{"formula": "interstitial N at the Σ5 (310)[001] symmetric tilt grain boundary in θ-CuAl2", "case": "solute coverage 1.1 atoms/nm²", "xc": "RPBE", "remark": "not checked against measurements; may include another fault beside the boundary", "segregation energy at the most favourable site relative to the corresponding bulk CuAl2 site, negative if bound [eV]": -0.17}